DFT results

hexagonal tungsten diselenide (WSe<sub>2</sub>) [P6<sub>3</sub>/mmc], diffusion of interstitial Ag, bulk 2H, q=+1 by HSE06 -> barrier to migration along the (0 0 1) plane 0.52 eV
cubic silver (Ag) [Fm-3m], diffusion of interstitial O, fcc by r²SCAN -> migration energy (E<sub>m</sub>) for three-dimensional transport 0.51 eV
zirconia (ZrO<sub>2</sub>), diffusion of interstitial Zn, monoclinic, q=+2 by RPA+ on HSE06's orbitals (remark: this method missed its lab check) -> hopping barrier within the (1 0 0) plane 2.30 eV
wurtzite-derived WZn<sub>3</sub>N<sub>4</sub>, Zn vacancy migration, ion charge: 2, path: the easiest by r2SCAN on a learned potential's paths -> E<sub>m</sub> 1.21 eV